Within hybrid DFT (HSE06), intermetallic IrNi3CuAl5 (space group P4mm) (remark: doubtful: it includes the strain energy of another functional's geometry) is found to have a formation energy of -0.71 eV atom⁻¹.